compound & system & theory & remark & result \\
\hline
reaction Ru(Me-amd)2(CO)2* + H* → Ru(Me-amd)(CO)2* + HMe-amd* on Ru(10-11) & HMe-amd: N,N'-dimethylacetamidine, Me-amd: N,N'-dimethylacetamidinate & harmonic transition-state theory on r²SCAN+rVV10//rev-vdW-DF2 & the same calculation in rev-vdW-DF2 missed its lab check on barriers; the saddle is only one stage's, and another may be higher; DFT didn't follow the whole path & log10(kf/s⁻¹) at 200 °C, per site at unit coverages -6.7; log10(kf/s⁻¹) at 300 °C, per site at unit coverages -3.1; log10(kf/s⁻¹) at 400 °C, per site at unit coverages -0.6; log10 of the reverse rate constant in s⁻¹ at 300 °C, per site at unit coverages -8.4 \\
bare Cu(111) & reaction [C2H5O]* + HfCp(NMe2)3 → NMe2* + [C2H5O]Hf(C5H5)(NMe2)2 (HfCp(NMe2)3 = (cyclopentadienyl)tris(dimethylamido)hafnium) at a full inhibitor layer of ethanol (bound by EtOH → C2H5O* + ½ H2; 4.7 per nm²), 1.48 nm² cell & optB88-vdW//r²SCAN+rVV10 & not checked against measurements; an unconfirmed saddle & transition-state energy referenced to the reactants at infinite separation 0.32 eV; activation energy Ea referenced to the adsorbed state 1.11 eV \\
Al(N(CH3)2)3 adsorbed on Al/Rh-terminated RhAl(110) precovered with 12.4 F per nm² & cell cross-section 1.77 nm^2 & RPBE//rev-vdW-DF2 & the same calculation in rev-vdW-DF2 missed its lab check on clean surfaces; the surface itself rearranges; the layer rearranges into a higher form than its reference, and a lower one may exist; an adsorbed state may be short-lived; the layer has a lower arrangement that the search missed; may include a further rebuilding of the surface; it binds differently on the clean surface & E_ads − E_ads(clean surface), positive if weaker 0.46 eV \\
rutile TiO₂ supercell (8 formula units) containing 2 oxygen vacancies and 2 Sr substituting for Ti & lowest-energy configuration found, zero stress, space group P1 & DFT-PBEsol & not checked against measurements; the rutile cell is probably only metastable; the rutile cell is partly reconstructed; functionals give different forms of the rutile cell & softest optical mode frequency at Γ (22 atoms per cell, LO-TO splitting not included) 73 cm^-1; frequency of the highest zone-center optical mode (22 atoms per cell, no LO/TO splitting) 845 cm^-1 \\